{"compound": "Pt₃Al", "space_group": "I4/mcm", "method": "DFT-LDA", "density of states N(E) averaged over approximately E_F ± 0.4 eV [states/eV per atom]": 0.523}
{"compound": "GaAs₅", "space_group": "Cc", "system": "at p = 8 GPa", "method": "r²SCAN+D3(BJ)", "density of states N(E) averaged over approximately E_F ± 0.4 eV [states/eV per atom]": 0.269}
{"compound": "CeIrCoSi2", "space_group": "F222", "method": "N12", "density of states N(E) averaged over approximately E_F ± 0.4 eV [states/eV per atom]": 1.542, "near-E_F spin polarization [%]": 36.60, "maximum local spin moment [Bohr magnetons]": 0.574}
{"compound": "IrGe", "space_group": "Pnma", "method": "DFT (PBEsol)", "density of states N(E) averaged over approximately E_F ± 0.4 eV [states/eV per atom]": 0.530, "Hill shear modulus [GPa]": 63.38, "VRH Young's modulus [GPa]": 171.3, "ν (Hill average)": 0.351, "longitudinal sound speed in the polycrystalline material [km/s]": 4.402, "polycrystalline shear wave velocity [km/s]": 2.109}
{"compound": "ZrNi₃Ge₂", "space_group": "P6₃/mmc", "system": "cell parameters taken from TiNi₃Ge₂", "method": "DFT (PBEsol)", "density of states N(E) averaged over approximately E_F ± 0.4 eV [states/eV per atom]": 0.562}
{"compound": "RhNiSi3Ge", "space_group": "Pm", "method": "HSE06 hybrid DFT", "remark": "doubtful: the average over energy may be far from the value at the Fermi level itself, and can even change the other way", "density of states N(E) averaged over approximately E_F ± 0.4 eV [states/eV per atom]": 0.171}
{"compound": "ordered V₃Te₀.₅Se₀.₅", "space_group": "P3", "system": "at p = 3 GPa", "method": "vdW-DF3-opt2", "density of states N(E) averaged over approximately E_F ± 0.4 eV [states/eV per atom]": 0.643}
{"compound": "Ga₂BN₂Sb", "space_group": "P3m1", "system": "cell parameters taken from Al₂BN₂Sb", "method": "optB88-vdW", "density of states N(E) averaged over approximately E_F ± 0.4 eV [states/eV per atom]": 0.107}